Simulation summary

1. Al4AsSb3 (space group P3m1), +3% uniaxial strain along [0001]: DFT-r2SCAN strain-induced change in total energy 8.911 meV atom⁻¹, applied uniaxial stress (σ > 0 for tension) 3.395 GPa